First-principles data

compound, case, functional, remark, result
Cu at the Σ3 (112)[1-10] symmetric tilt grain boundary in fcc Ir, "substituting for Ir, 5.52 solute atoms per nm²", r2SCAN + Landauer transport, this method missed its lab check on pure metals' clean boundaries; may not be converged, "solute-induced increase in specific grain boundary resistance 0.252 fΩ m²; RA 0.826 fΩ m²; ⟨R⟩, average electron reflection probability 62.3 %; conductance per area from the Landauer formula 0.7536 ×10¹⁵ S/m²"
Ta guest atoms at the symmetric (10-11)[1-210] tilt boundary of hcp Ru, "substitutional at Ru site, 7.6 solute atoms/nm²", r2SCAN + Landauer transport, this method missed its lab check on pure metals' clean boundaries; may not be converged, "solute-induced increase in specific grain boundary resistance 0.428 fΩ m²; RA 0.712 fΩ m²; ⟨R⟩, average electron reflection probability 53.7 %; conductance per area from the Landauer formula 0.7537 ×10¹⁵ S/m²"
CsCl-type NiAl bicrystal with Ti-for-Ni substitution at its Σ5 (310)[001] symmetric tilt boundary, 3.86 solutes per nm² of boundary, r2SCAN + Landauer transport, this method missed its lab check on pure metals' clean boundaries; may not be converged, "solute-induced increase in specific grain boundary resistance 0.538 fΩ m²; RA 1.11 fΩ m²; ⟨R⟩, average electron reflection probability 52.7 %; conductance per area from the Landauer formula 0.4737 ×10¹⁵ S/m²"
interstitial O at the asymmetric 40.5° grain boundary (5 -14 3)/(-5 -13 6) (Σ23) in bcc Mo, "site ranked 3 of 86 from the most stable by a learned potential, 0.66 solute atoms per nm²", LAK + Landauer transport, the same calculation in r2SCAN missed its lab check on pure metals' clean boundaries, "solute-induced increase in specific grain boundary resistance 0.025 fΩ m²; RA 1.00 fΩ m²; average electron reflection coefficient, incident from the (5 -14 3) grain 54.4 %; average electron reflection coefficient, incident from the (-5 -13 6) grain 53.6 %; conductance per area from the Landauer formula 0.5395 ×10¹⁵ S/m²"
Co substituting for Si at the asymmetric 61.9° grain boundary (1 -5 5)/(-7 -1 1) (Σ17) in fluorite CoSi2, antisites at 7.93 at./nm² in the lowest-energy distribution found, r2SCAN + Landauer transport, "this method missed its lab check on pure metals' clean boundaries; includes any change in the boundary's own structure; a lower structure may exist; without spin, though a magnetic state lies lower; may not be converged", solute-induced increase in specific grain boundary resistance 0.44 fΩ m²
Mo at the Σ11 (113)[1-10] symmetric tilt grain boundary in fcc Cu, "substitutional at Cu site, 1.18 solute atoms/nm²", LDA + Landauer transport, the same calculation in r2SCAN missed its lab check on pure metals' clean boundaries; what a magnetic solute adds depends strongly on the functional; the functionals differ on the solute's moment; may not be converged; its magnetic state is unsure, "solute-induced increase in specific grain boundary resistance 0.39 fΩ m²; RA 0.454 fΩ m²; ⟨R⟩, average electron reflection probability 34.1 %; conductance per area from the Landauer formula 0.7506 ×10¹⁵ S/m²"
Cl_Ni substitutional defect at the (111) twin boundary of MnP-type NiSi, 2.63 solutes per nm² of boundary, LAK + Landauer transport, the same calculation in r2SCAN missed its lab check on pure metals' clean boundaries; may not be converged, "solute-induced increase in specific grain boundary resistance 0.41 fΩ m²; RA 2.03 fΩ m²; ⟨R⟩, average electron reflection probability 55.3 %; conductance per area from the Landauer formula 0.2716 ×10¹⁵ S/m²"
Si substituting for Ru at the Σ3 (111)[1-10] symmetric tilt grain boundary in CsCl-type RuAl, 1.62 solutes per nm² of boundary, PBEsol + Landauer transport, the same calculation in r2SCAN missed its lab check on pure metals' clean boundaries; may not be converged, "solute-induced increase in specific grain boundary resistance 0.36 fΩ m²; RA 1.86 fΩ m²; ⟨R⟩, average electron reflection probability 72.1 %; conductance per area from the Landauer formula 0.3876 ×10¹⁵ S/m²"
"interstitial C solute atom at the Σ27 asymmetric grain boundary of bcc W, (1 -4 1)/(-11 -4 5), 35.4°", "number 1 of 77 candidate sites, most stable first, ranked by a machine-learned force field, solute areal density 0.78 nm⁻²", PBEsol + Landauer transport, the same calculation in r2SCAN missed its lab check on pure metals' clean boundaries; the solute changed the boundary's structure, "solute-induced increase in specific grain boundary resistance 0.068 fΩ m²; RA 1.43 fΩ m²; average electron reflection coefficient, incident from the (1 -4 1) grain 57.8 %; average electron reflection coefficient, incident from the (-11 -4 5) grain 56.9 %; conductance per area from the Landauer formula 0.4004 ×10¹⁵ S/m²"
Sn-decorated Σ5 (310)[001] symmetric tilt GB in face-centred cubic Rh, "substitutional at Rh site, 4.38 solute atoms/nm²", LAK + Landauer transport, the same calculation in r2SCAN missed its lab check on pure metals' clean boundaries; the solute changed the boundary's structure; may not be converged, "solute-induced increase in specific grain boundary resistance 0.122 fΩ m²; RA 0.624 fΩ m²; ⟨R⟩, average electron reflection probability 59.8 %; conductance per area from the Landauer formula 0.9575 ×10¹⁵ S/m²"
substitutional B (on Si) at the (113) twin interface in Strukturbericht C54 TiSi2, "1.4 solute atoms per nm², with a the shortest axis and c the longest", PBEsol + Landauer transport, the same calculation in r2SCAN missed its lab check on pure metals' clean boundaries; may not be converged, "solute-induced increase in specific grain boundary resistance -0.040 fΩ m²; RA 1.61 fΩ m²; ⟨R⟩, average electron reflection probability 49.2 %; conductance per area from the Landauer formula 0.3051 ×10¹⁵ S/m²"
Mo-site Sn in the (112)[1-10] symmetric tilt GB of MoSi2 (C11b), 1.22 solutes per nm² of boundary, r2SCAN + Landauer transport, "this method missed its lab check on pure metals' clean boundaries; may not be converged; sensitive to the cell, as the crystal has few channels", "solute-induced increase in specific grain boundary resistance -5.2 fΩ m²; RA 9.64 fΩ m²; ⟨R⟩, average electron reflection probability 55.6 %; conductance per area from the Landauer formula 0.05765 ×10¹⁵ S/m²"
F at the asymmetric 35.4° grain boundary (1 -4 1)/(-11 -4 5) (Σ27) in L12 Al3Sc, "lowest-lying configuration found, 1.88 solute atoms nm⁻²", PBEsol + Landauer transport, the same calculation in r2SCAN missed its lab check on pure metals' clean boundaries; the solute changed the boundary's structure, "solute-induced increase in specific grain boundary resistance 0.187 fΩ m²; RA 1.93 fΩ m²; average electron reflection coefficient, incident from the (1 -4 1) grain 53.0 %; average electron reflection coefficient, incident from the (-11 -4 5) grain 52.1 %; conductance per area from the Landauer formula 0.2722 ×10¹⁵ S/m²"